First-principles data

Crystal	Symmetry	System	Theory	Remark	Result
Sr2AuSbO6	C2/m	on the lattice of Sr2AuBiO6	DFT (r2SCAN)	-	mh* (harmonic average over directions) 3.273 m0; Hill-averaged shear modulus GH 39.18 GPa; VRH Young's modulus 102.7 GPa; ν (Hill average) 0.311; polycrystalline P-wave velocity 4.708 km s⁻¹
Ge2SeTe	-	sheet	DFT-LDA	-	mh* (harmonic average over directions) 0.122 m0
ordered Ga0.25Al0.75P	Amm2	-	DFT (PBEsol)	-	mh* (harmonic average over directions) 0.301 m0
Mg4Zn3O7	R-3m	-	DFT-LDA	-	mh* (harmonic average over directions) 1.160 m0
NbI5 (niobium pentaiodide)	P-1	-	DFT-LDA	-	mh* (harmonic average over directions) 0.869 m0
MgGa2Te4	Ama2	-	DFT (r2SCAN)	-	mh* (harmonic average over directions) 0.588 m0; median optical excitation energy 4.365 eV; energy relative to the ordered I-42m structure 10.84 meV atom⁻¹
CsHgAlCl6	P312	-	DFT (r2SCAN)	doubtful	mh* (harmonic average over directions) 5.453 m0
NaNbS2	P-6m2	(0001) in-plane biaxial strain of -1%	HLE17	-	mh* (harmonic average over directions) 0.864 m0
MgLaScO4	Aem2	cell parameters taken from MgLaLuO4	DFT (PBEsol)	doubtful	mh* (harmonic average over directions) 3.276 m0
Be2Zn3S3Te2	R3m	-	r²SCAN+SOC	-	mh* (harmonic average over directions) 0.288 m0
ordered Ba1.5Sr0.5GeO4	Amm2	-	DFT (PBEsol)	-	mh* (harmonic average over directions) 1.726 m0
LuTaO4	Cmc21	+3% uniaxial strain along [001], other dimensions held	DFT (PBEsol)	-	mh* (harmonic average over directions) 2.055 m0; strain energy per atom 7.790 meV atom⁻¹; σ (uniaxial, tension positive) 6.653 GPa
C7H3F2N	P21/m	-	optB88-vdW	doubtful	mh* (harmonic average over directions) 3.537 m0
MgGeTl2In2O8	Cm	-	DFT (PBEsol)	doubtful	mh* (harmonic average over directions) 1.012 m0
PbScAuSe3	P21/m	-	DFT (r2SCAN)	-	mh* (harmonic average over directions) 0.495 m0
monoclinic AgCNS	-	uniaxially strained by +1.5% along [100]	DFT (PBEsol)	-	mh* (harmonic average over directions) 1.068 m0; strain energy per atom -0.008 meV atom⁻¹; σ (uniaxial, tension positive) 0.033 GPa
MgLiCuSnSTe3	P1	-	LMBJ	doubtful	mh* (harmonic average over directions) 0.634 m0
Zn2SnSe4	I-4	-	DFT (r2SCAN)	-	mh* (harmonic average over directions) 0.314 m0
Mg2HfGeO6	R3	uniaxially strained by +2.4% along [0001]	WC	-	mh* (harmonic average over directions) 1.528 m0
C4H5BrClN3	P-1	+3% biaxial strain in the (001) plane	r²SCAN+rVV10	doubtful	mh* (harmonic average over directions) 1.902 m0
ordered Mg0.5Zn0.5O	C2/m	-	DFT (PBEsol)	-	mh* (harmonic average over directions) 1.026 m0
Zr2TiSn2Se10	P3m1	-	r²SCAN+D3(BJ)	-	mh* (harmonic average over directions) 0.866 m0
CsRbMgI4	Cmmm	-	TASK	doubtful	mh* (harmonic average over directions) 1.983 m0
ordered In0.1Ga0.1Al0.8As0.4P0.6	Pm	(001) in-plane biaxial strain of +1.5%	WC	-	mh* (harmonic average over directions) 0.276 m0
Ba2ScBiSn2O9	Cmmm	-	DFT-LDA	-	mh* (harmonic average over directions) 1.381 m0
KBaSrO6At	F-43m	-	DFT (r2SCAN)	doubtful	mh* (harmonic average over directions) 2.101 m0
SiSn	F-43m	+0.75% biaxial strain in the (111) plane	GLLB-SC	-	mh* (harmonic average over directions) 0.115 m0
C12H8AgN5O3	C2	-	DFT-LDA	-	mh* (harmonic average over directions) 3.422 m0
Cs3SO4H	P-43m	on the lattice of Cs3SO4F	DFT (r2SCAN)	-	mh* (harmonic average over directions) 0.558 m0; Hill-averaged shear modulus GH 11.88 GPa; VRH Young's modulus 30.72 GPa; C11 42.38 GPa; C12 15.85 GPa
RbMgNaTe2	I-4m2	-	DFT (PBEsol)	-	mh* (harmonic average over directions) 0.768 m0
PbSbAsO6	P312	cell parameters taken from BaSbAsO6	SCAN	-	mh* (harmonic average over directions) 0.704 m0
Mo2VReS8	Imm2	(010) in-plane biaxial strain of -2.4%	r²SCAN+D3(BJ)	-	mh* (harmonic average over directions) 1.008 m0; strain energy per atom 19.29 meV atom⁻¹; ⟨σ∥⟩ (tension positive) -7.523 GPa